First-principles data

compound & space group & method & Se-p weight at the VB edge [%] \\
\hline
CdMnSe2 & I-42d & r2SCAN+rVV10 & 66 \\